The reaction La-O + H2 → La-H + H-O of one molecule with one La-O bond in amorphous LaAlO3 (at one 2.79 Å bond picked for a low transition state, with the attacked La bonded to 6 O, and the leaving O to 4 La at angles of 87°, 127° and 130° to the bond) was studied in PBE0-D3(BJ) on r2SCAN+rVV10 geometries (remark: not checked against measurements; a learned potential made the glass; the search is unsure in glasses with a metal), where its ΔE(free molecule + empty glass → pre-reaction complex) equals -0.08 eV.